Calculated properties

1. NaTlUF₆ (P-31c): r2SCAN+U ΔE to next VB (same spin) 0.00 eV, magnitude of the VBM offset between spin channels 2.61 eV
2. BaSrZn (I4mm): DFT-r2SCAN magnetic moment per atom 0.0 μB per atom